Simulation summary

We ran r2SCAN+U+rVV10 on the thallium molybdenum chloride Tl3MoCl7 (space group Cm, #8) and found that its electron occupation of the 6s subshell per thallium atom is 1.9, its DOS-weighted average of E − E_VBM over occupied Tl 6s states is -3.23 eV, its electron occupation of the 6p subshell per thallium atom is 0.8, its electron occupation of the 4d subshell per molybdenum atom is 4.4, its electron occupation of the 3p subshell per chlorine atom is 5.4 and its DOS-weighted average of E − E_VBM over occupied Cl 3p states is -2.38 eV.
We ran DFT (r2SCAN) on Nb4CoAs (space group P4/mcc) and found that its electron occupation of the 4d subshell per niobium atom is 4.3, its occupied Nb 4d band centre relative to EF is -2.17 eV, its electron occupation of the 3d subshell per cobalt atom is 7.8, its occupied Co 3d band centre relative to EF is -2.32 eV, its electron occupation of the 4s subshell per arsenic atom is 1.5 and its occupied As 4s band centre relative to EF is -12.48 eV.
We ran DFT (r2SCAN) on intermetallic La8PtGa2 (space group C2/m, #12) and found that its electron occupation of the 5d subshell per lanthanum atom is 2.2, its occupied La 5d band centre relative to EF is -1.35 eV, its electron occupation of the 4f subshell per lanthanum atom is 0.1, its occupied La 4f band centre relative to EF is -1.09 eV, its electron occupation of the 5d subshell per platinum atom is 8.8 and its occupied Pt 5d band centre relative to EF is -3.65 eV.
We ran r2SCAN+U on Cs3In2PuBr9 (space group C2/m) and found that its electron occupation of the 5f subshell per plutonium atom is 5.3, its occupied Pu 5f band centre relative to EF is -1.72 eV, its electron occupation of the 4p subshell per bromine atom is 5.4 and its occupied Br 4p band centre relative to EF is -3.30 eV.
When Nd5Mg41 (space group I4/m) is calculated with DFT (r2SCAN), the electron occupation of the 5d subshell per neodymium atom is 3.1 and the occupied Nd 5d band centre relative to EF is -1.18 eV.
When Pd8In2Bi (space group C2/m) is calculated with DFT (r2SCAN), the electron occupation of the 6s subshell per bismuth atom is 1.7, the occupied Bi 6s band centre relative to EF is -11.43 eV, the electron occupation of the 6p subshell per bismuth atom is 3.0 and the occupied Bi 6p band centre relative to EF is -4.25 eV.
When Ca2Zn5Sn (space group Cmcm) is calculated with DFT (r2SCAN), the electron occupation of the 3d subshell per zinc atom is 10, the occupied Zn 3d band centre relative to EF is -7.40 eV, the electron occupation of the 5s subshell per tin atom is 1.7, the occupied Sn 5s band centre relative to EF is -7.32 eV, the electron occupation of the 5p subshell per tin atom is 4.1 and the occupied Sn 5p band centre relative to EF is -2.02 eV.
When Pd14AgSe (space group Amm2) is calculated with DFT (r2SCAN), the electron occupation of the 4d subshell per palladium atom is 9.3, the occupied Pd 4d band centre relative to EF is -2.44 eV, the electron occupation of the 4d subshell per silver atom is 9.8, the occupied Ag 4d band centre relative to EF is -4.35 eV, the electron occupation of the 4p subshell per selenium atom is 4.1 and the occupied Se 4p band centre relative to EF is -5.46 eV.
We ran r2SCAN+rVV10 on C13H10CuN2O4 (space group P21, #4) and found that its electron occupation of the 2p subshell per nitrogen atom is 3.7, its DOS-weighted average of E − E_VBM over occupied N 2p states is -4.57 eV, its electron occupation of the 1s subshell per hydrogen atom is 0.7, its DOS-weighted average of E − E_VBM over occupied H 1s states is -6.08 eV, its electron occupation of the 3d subshell per copper atom is 9.2 and its DOS-weighted average of E − E_VBM over occupied Cu 3d states is -1.98 eV.
We ran DFT (r2SCAN) on BaIrGe2 (space group Cmcm) and found that its electron occupation of the 4p subshell per germanium atom is 3.0 and its occupied Ge 4p band centre relative to EF is -3.20 eV.
When UPCl10 (space group P-1, #2) is calculated with r2SCAN+rVV10, the electron occupation of the 6d subshell per uranium atom is 2.5, the electron occupation of the 5f subshell per uranium atom is 2.7, the DOS-weighted average of E − E_VBM over occupied U 5f states is -1.30 eV, the electron occupation of the 3p subshell per phosphorus atom is 1.6, the DOS-weighted average of E − E_VBM over occupied P 3p states is -7.62 eV and the electron occupation of the 3p subshell per chlorine atom is 5.2.
We ran DFT (r2SCAN) on intermetallic Ba2In7Ga (space group P-4m2, #115) and found that its electron occupation of the 4s subshell per gallium atom is 1.3, its occupied Ga 4s band centre relative to EF is -5.76 eV, its electron occupation of the 4p subshell per gallium atom is 2.1 and its occupied Ga 4p band centre relative to EF is -2.83 eV.
We ran DFT (r2SCAN) on the manganese gallium germanide Mn2GaGe (space group I4mm, #107) and found that its electron occupation of the 3d subshell per manganese atom is 5.7, its occupied Mn 3d band centre relative to EF is -3.11 eV, its electron occupation of the 4s subshell per gallium atom is 1.2, its occupied Ga 4s band centre relative to EF is -6.72 eV, its electron occupation of the 4p subshell per gallium atom is 2.3 and its occupied Ga 4p band centre relative to EF is -3.64 eV.
When the copper nickel telluride Cu2NiTe4 (space group Imma, #74) is calculated with DFT (r2SCAN), the electron occupation of the 5p subshell per tellurium atom is 4.4 and the occupied Te 5p band centre relative to EF is -3.36 eV.
We ran r2SCAN+rVV10 on C4H7N3O6 (space group P21/c) and found that its electron occupation of the 2p subshell per carbon atom is 2.5, its DOS-weighted average of E − E_VBM over occupied C 2p states is -4.79 eV, its electron occupation of the 1s subshell per hydrogen atom is 0.6, its DOS-weighted average of E − E_VBM over occupied H 1s states is -5.14 eV, its electron occupation of the 2p subshell per oxygen atom is 4.4 and its DOS-weighted average of E − E_VBM over occupied O 2p states is -3.01 eV.
We ran DFT (r2SCAN) on the palladium copper antimonide Pd4Cu3Sb (space group Pmma, #51) and found that its electron occupation of the 5p subshell per antimony atom is 3.3 and its occupied Sb 5p band centre relative to EF is -4.96 eV.